Relaxed structures from a DFT study of cyclo[CH2CHCHCHCHCH] adsorbed on Si/Ti-terminated C54-TiSi2(131) (axes a < b < c)

They can include metastable forms and reference structures, such as a clean host or a free molecule. Learned potentials proposed many of the starting structures, and made any amorphous part.

A slab (C6H7Si48Ti24), relaxed in rev-vdW-DF2 with the first 36 atoms held:
85
Lattice="11.2998 0 0 -0.3276 9.7828 0 0 0 25" pbc="T T F"
Ti 2.534 0.134 6.02
Si -0.004 1.211 6
Si 8.731 2.317 6.04
Ti 6.192 3.394 6.02
Si 3.653 4.472 6
Si 1.088 5.578 6.04
Ti 9.849 6.655 6.02
Si 7.311 7.733 6
Si 4.746 8.839 6.04
Si 6.667 0.95 6.575
Si 4.103 2.057 6.615
Ti 1.564 3.134 6.596
Si 10.325 4.211 6.575
Si 7.76 5.317 6.615
Ti 5.221 6.395 6.596
Si 2.682 7.472 6.575
Si 0.117 8.578 6.615
Ti 8.879 9.656 6.596
Si 4.083 0.167 8.302
Si 1.518 1.274 8.342
Ti 10.279 2.351 8.322
Si 7.74 3.428 8.302
Si 5.175 4.535 8.342
Ti 2.636 5.612 8.322
Si 0.098 6.689 8.302
Si 8.832 7.796 8.342
Ti 6.294 8.873 8.322
Si 8.189 1.013 8.918
Ti 5.651 2.09 8.898
Si 3.112 3.168 8.878
Si 0.547 4.274 8.918
Ti 9.308 5.351 8.898
Si 6.769 6.428 8.878
Si 4.204 7.535 8.918
Ti 1.666 8.612 8.898
Si 10.427 9.69 8.878
Si 0.507 2.385 10.616
Si 4.17 5.636 10.616
Ti 10.368 7.831 10.62
Si 7.826 8.914 10.602
Si 5.592 0.26 10.688
Ti 3.032 1.342 10.747
Si 9.241 3.521 10.675
Ti 6.708 4.589 10.653
Si 1.622 6.769 10.678
Si 7.211 2.145 11.171
Si 10.883 5.424 11.184
Si 8.272 6.523 11.234
Ti 5.746 7.563 11.171
Si 3.237 8.671 11.197
Ti 9.709 1.04 11.252
Si 4.624 3.248 11.278
Ti 2.083 4.289 11.315
Si 0.604 9.763 11.332
Ti 10.791 3.577 12.85
Ti 7.167 0.278 12.887
Si 8.32 4.57 12.891
Si 5.663 5.756 12.926
Ti 3.17 6.786 12.885
Si 0.667 7.836 12.935
Si 9.329 8.899 12.882
Si 4.718 1.277 12.973
Si 1.915 2.422 13.156
Ti 6.205 3.27 13.431
Ti 9.854 6.51 13.433
Si 11.112 1.114 13.522
Si 8.67 2.206 13.511
Si 3.747 4.333 13.47
Si 7.25 7.577 13.461
Si 4.794 8.627 13.474
Si 1.056 5.441 13.565
Ti 2.257 9.755 13.555
C 2.337 1.88 15.273
C 0.213 0.615 15.379
H 2.891 2.809 15.455
C 0.774 9.181 15.454
C 3.158 0.702 15.605
H 0.285 8.216 15.6
H 0.392 2.764 15.738
C 2.128 9.276 15.822
H 10.557 0.438 15.899
H 4.195 0.814 15.923
C 0.956 1.836 15.927
H 2.664 8.378 16.137
H 1.086 1.741 17.022

A slab (C6H7Si48Ti24), relaxed in rev-vdW-DF2 with the first 36 atoms held:
85
Lattice="11.2998 0 0 -0.3276 9.7828 0 0 0 25" pbc="T T F"
Ti 2.534 0.134 6.02
Si -0.004 1.211 6
Si 8.731 2.317 6.04
Ti 6.192 3.394 6.02
Si 3.653 4.472 6
Si 1.088 5.578 6.04
Ti 9.849 6.655 6.02
Si 7.311 7.733 6
Si 4.746 8.839 6.04
Si 6.667 0.95 6.575
Si 4.103 2.057 6.615
Ti 1.564 3.134 6.596
Si 10.325 4.211 6.575
Si 7.76 5.317 6.615
Ti 5.221 6.395 6.596
Si 2.682 7.472 6.575
Si 0.117 8.578 6.615
Ti 8.879 9.656 6.596
Si 4.083 0.167 8.302
Si 1.518 1.274 8.342
Ti 10.279 2.351 8.322
Si 7.74 3.428 8.302
Si 5.175 4.535 8.342
Ti 2.636 5.612 8.322
Si 0.098 6.689 8.302
Si 8.832 7.796 8.342
Ti 6.294 8.873 8.322
Si 8.189 1.013 8.918
Ti 5.651 2.09 8.898
Si 3.112 3.168 8.878
Si 0.547 4.274 8.918
Ti 9.308 5.351 8.898
Si 6.769 6.428 8.878
Si 4.204 7.535 8.918
Ti 1.666 8.612 8.898
Si 10.427 9.69 8.878
Ti 3.054 1.309 10.62
Si 0.513 2.392 10.602
Si 4.166 5.646 10.616
Si 7.828 8.897 10.616
Si 5.608 0.248 10.678
Si 9.251 3.521 10.687
Ti 6.691 4.603 10.746
Si 1.6 6.781 10.675
Ti 10.367 7.85 10.652
Si 0.958 0.002 11.234
Ti 9.733 1.041 11.169
Si 7.223 2.149 11.197
Si 10.87 5.407 11.172
Si 3.241 8.685 11.185
Si 4.591 3.24 11.333
Ti 2.068 4.301 11.253
Si 8.283 6.51 11.278
Ti 5.741 7.551 11.316
Ti 7.157 0.264 12.884
Si 4.654 1.315 12.938
Si 2.017 2.377 12.882
Ti 10.827 3.539 12.887
Ti 3.15 6.837 12.851
Si 0.679 7.831 12.89
Si 9.322 9.018 12.925
Si 8.377 4.538 12.972
Si 5.575 5.684 13.157
Ti 9.864 6.531 13.43
Ti 2.212 9.772 13.433
Si 11.237 1.055 13.46
Si 8.782 2.104 13.472
Si 3.478 4.373 13.523
Si 1.03 5.467 13.512
Si 7.407 7.594 13.47
Ti 6.246 3.233 13.552
Si 4.713 8.703 13.564
C 6.002 5.146 15.269
C 3.884 3.872 15.38
C 4.777 2.657 15.456
H 6.552 6.077 15.452
H 4.293 1.691 15.609
C 6.829 3.971 15.597
H 4.055 6.021 15.746
C 6.133 2.76 15.82
H 2.929 3.69 15.9
H 7.866 4.088 15.914
C 4.623 5.094 15.929
H 6.674 1.866 16.136
H 4.76 4.995 17.023

A slab (C6H7Si48Ti24), relaxed in rev-vdW-DF2 with the first 36 atoms held:
85
Lattice="11.2998 0 0 -0.3276 9.7828 0 0 0 25" pbc="T T F"
Ti 2.534 0.134 6.02
Si -0.004 1.211 6
Si 8.731 2.317 6.04
Ti 6.192 3.394 6.02
Si 3.653 4.472 6
Si 1.088 5.578 6.04
Ti 9.849 6.655 6.02
Si 7.311 7.733 6
Si 4.746 8.839 6.04
Si 6.667 0.95 6.575
Si 4.103 2.057 6.615
Ti 1.564 3.134 6.596
Si 10.325 4.211 6.575
Si 7.76 5.317 6.615
Ti 5.221 6.395 6.596
Si 2.682 7.472 6.575
Si 0.117 8.578 6.615
Ti 8.879 9.656 6.596
Si 4.083 0.167 8.302
Si 1.518 1.274 8.342
Ti 10.279 2.351 8.322
Si 7.74 3.428 8.302
Si 5.175 4.535 8.342
Ti 2.636 5.612 8.322
Si 0.098 6.689 8.302
Si 8.832 7.796 8.342
Ti 6.294 8.873 8.322
Si 8.189 1.013 8.918
Ti 5.651 2.09 8.898
Si 3.112 3.168 8.878
Si 0.547 4.274 8.918
Ti 9.308 5.351 8.898
Si 6.769 6.428 8.878
Si 4.204 7.535 8.918
Ti 1.666 8.612 8.898
Si 10.427 9.69 8.878
Ti 6.7 4.578 10.63
Si 4.178 5.641 10.603
Si 7.83 8.911 10.614
Si 5.6 0.246 10.667
Ti 3.047 1.316 10.662
Si 0.512 2.416 10.663
Si 9.252 3.505 10.674
Si 1.606 6.781 10.686
Ti 10.365 7.841 10.679
Ti 9.728 1.041 11.23
Si 7.22 2.14 11.174
Si 10.833 5.38 11.184
Ti 5.738 7.564 11.209
Si 3.229 8.671 11.183
Si 0.944 0.01 11.281
Si 4.609 3.256 11.257
Ti 2.082 4.329 11.303
Si 8.246 6.523 11.254
Si 8.26 4.562 12.834
Ti 3.203 6.807 12.846
Ti 7.127 0.267 12.878
Si 4.675 1.263 12.874
Si 9.287 8.974 12.937
Si 1.984 2.432 12.957
Si 5.694 5.723 12.951
Si 0.653 7.857 12.972
Ti 10.768 3.591 13.063
Ti 6.189 3.241 13.428
Si 3.754 4.265 13.388
Ti 2.553 0.004 13.452
Si -0.006 0.999 13.469
Si 8.647 2.154 13.459
Si 1.094 5.528 13.504
Ti 9.824 6.506 13.496
Si 7.249 7.585 13.466
Si 4.755 8.644 13.539
C 0.594 3.911 15.511
C 1.274 5.232 15.459
C 10.506 3.856 15.585
H 8.646 4.973 15.625
C 9.733 5.067 15.559
H 1.189 3.006 15.655
C 10.344 6.336 15.697
H 10.009 2.91 15.797
H 2.315 5.182 15.796
H 9.698 7.163 16.026
H 0.96 7.32 15.97
C 0.487 6.343 16.16
H 0.526 6.169 17.257

A slab (C6H7Si48Ti24), relaxed in rev-vdW-DF2 with the first 36 atoms held:
85
Lattice="11.2998 0 0 -0.3276 9.7828 0 0 0 25" pbc="T T F"
Ti 2.534 0.134 6.02
Si -0.004 1.211 6
Si 8.731 2.317 6.04
Ti 6.192 3.394 6.02
Si 3.653 4.472 6
Si 1.088 5.578 6.04
Ti 9.849 6.655 6.02
Si 7.311 7.733 6
Si 4.746 8.839 6.04
Si 6.667 0.95 6.575
Si 4.103 2.057 6.615
Ti 1.564 3.134 6.596
Si 10.325 4.211 6.575
Si 7.76 5.317 6.615
Ti 5.221 6.395 6.596
Si 2.682 7.472 6.575
Si 0.117 8.578 6.615
Ti 8.879 9.656 6.596
Si 4.083 0.167 8.302
Si 1.518 1.274 8.342
Ti 10.279 2.351 8.322
Si 7.74 3.428 8.302
Si 5.175 4.535 8.342
Ti 2.636 5.612 8.322
Si 0.098 6.689 8.302
Si 8.832 7.796 8.342
Ti 6.294 8.873 8.322
Si 8.189 1.013 8.918
Ti 5.651 2.09 8.898
Si 3.112 3.168 8.878
Si 0.547 4.274 8.918
Ti 9.308 5.351 8.898
Si 6.769 6.428 8.878
Si 4.204 7.535 8.918
Ti 1.666 8.612 8.898
Si 10.427 9.69 8.878
Si 0.525 2.384 10.629
Ti 6.702 4.585 10.64
Si 4.178 5.643 10.606
Si 7.833 8.914 10.626
Si 5.598 0.258 10.672
Ti 3.048 1.333 10.673
Si 9.265 3.506 10.662
Si 1.618 6.782 10.681
Ti 10.369 7.854 10.727
Ti 9.724 1.045 11.213
Si 7.221 2.15 11.176
Ti 2.089 4.298 11.248
Si 10.865 5.398 11.216
Ti 5.741 7.568 11.188
Si 3.234 8.682 11.167
Si 0.954 0.008 11.303
Si 4.605 3.271 11.299
Si 8.258 6.52 11.272
Si 8.259 4.544 12.811
Ti 3.209 6.828 12.835
Ti 7.128 0.273 12.872
Si 4.683 1.274 12.887
Ti 10.761 3.542 12.941
Si 1.992 2.436 12.959
Si 5.67 5.734 12.96
Si 0.698 7.772 13.041
Si 9.263 9.002 12.997
Ti 6.194 3.252 13.445
Ti 2.239 9.771 13.44
Si -0.029 1.011 13.511
Si 8.694 2.111 13.496
Si 3.723 4.324 13.484
Si 1.238 5.397 13.478
Ti 9.857 6.462 13.532
Si 7.251 7.586 13.461
Si 4.788 8.629 13.526
H 10.414 3.608 15.072
C 10.595 4.71 15.088
C 0.736 5.122 15.324
C 9.49 5.469 15.592
C 10.975 7.379 15.585
H 8.518 4.996 15.74
H -0.202 8.455 15.724
H 1.328 4.349 15.842
C 9.672 6.853 15.799
H 1.805 6.959 15.81
C 0.828 6.488 16.016
H 8.835 7.492 16.083
H 0.764 6.351 17.114
